{"formula": "Ag at the Rh Σ11 (113) symmetric tilt GB with [1-10] tilt axis (fcc)", "case": "most compressed Rh substitutional site, solute coverage 1/0.84 nm⁻²", "xc": "DFT (r2SCAN)", "remark": "this method missed its lab check", "solute binding energy relative to a substitutional site in bulk Rh, negative if bound [eV]": -0.02}